Calculated properties

compound  space group  case  functional  result  expt.
cubic ReO$_3$  -  -  r²SCAN  crystal density 7.40 g cm⁻³; energy relative to competing phases -124 meV per atom; cohesion energy 5.78 eV per atom; total density of states (TDOS) at E$_F$ 0.21 per eV per atom  density 7.43 g/cm³
BiO  P-3m1  -  r²SCAN+rVV10  crystal density 9.21 g cm⁻³; cohesion energy 3.71 eV per atom  -
Na$_4$Ca(CN$_2$)$_3$  Im$\bar{3}$m, No. 229  -  r²SCAN  crystal density 2.25 g cm⁻³; cohesion energy 4.87 eV per atom  -
TlPbTeBr  Cmcm, No. 63  -  r²SCAN+rVV10  crystal density 7.67 g cm⁻³; cohesion energy 3.07 eV per atom  -
KOsCuP$_2$  I$\bar{4}$m2, No. 119  -  r²SCAN  crystal density 5.88 g cm⁻³; cohesion energy 4.28 eV per atom; total density of states (TDOS) at E$_F$ 0.53 per eV per atom  -
PtThTe  P4/nmm, No. 129  -  r²SCAN  crystal density 11.57 g cm⁻³; energy relative to competing phases 32 meV per atom; cohesion energy 5.97 eV per atom; total density of states (TDOS) at E$_F$ 0.29 per eV per atom  -
Ti3As  Pm-3n  -  GGA-PBEsol  crystal density 5.96 g cm⁻³; total density of states (TDOS) at E$_F$ 1.53 per eV per atom  -
Nb$_2$CS MAX phase  P6$_3$/mmc, No. 194  -  r²SCAN  crystal density 6.91 g cm⁻³; total density of states (TDOS) at E$_F$ 0.45 per eV per atom  -
ThNi$_2$Si$_2$  I4/mmm, No. 139  -  r²SCAN  crystal density 8.54 g cm⁻³; energy relative to competing phases 14 meV per atom; cohesion energy 5.77 eV per atom; total density of states (TDOS) at E$_F$ 0.51 per eV per atom  density 8.49 g/cm³ (ThCr2Si2 type, X-ray density, X-ray diffraction)
CuBO$_2$ delafossite  -  -  r²SCAN  crystal density 5.88 g cm⁻³; energy relative to competing phases 710 meV per atom; cohesion energy 5.06 eV per atom  -
SbAs  Fm-3m  -  r²SCAN+rVV10  crystal density 6.77 g cm⁻³; energy relative to competing phases 68 meV per atom; cohesion energy 2.87 eV per atom; total density of states (TDOS) at E$_F$ 0.31 per eV per atom  SbAs (allemontite, R-3m): density 6 g/cm³
AgLaOTe  P4/nmm  -  r²SCAN  crystal density 7.24 g cm⁻³; energy relative to competing phases -13 meV per atom; cohesion energy 5.09 eV per atom  -
ZrBeSi  P-6m2  no spin  r²SCAN  crystal density 4.88 g cm⁻³; cohesion energy 5.50 eV per atom; total density of states (TDOS) at E$_F$ 0.105 per eV per atom  ZrBeSi (filled NiAs type, P63/mmc): density 4.95 g/cm³ (X-ray diffraction)
CsGaSI2  P-1  -  r²SCAN  crystal density 3.76 g cm⁻³; energy relative to competing phases 30 meV per atom; cohesion energy 2.94 eV per atom  -
KBa2  P63/mmc  -  r²SCAN  crystal density 2.30 g cm⁻³; cohesion energy 1.45 eV per atom; total density of states (TDOS) at E$_F$ 1.047 per eV per atom  -
HfWAs$_4$  Cm, No. 8  -  r²SCAN+rVV10  crystal density 10.09 g cm⁻³; energy relative to competing phases 9 meV per atom; cohesion energy 5.03 eV per atom; total density of states (TDOS) at E$_F$ 0.02 per eV per atom  -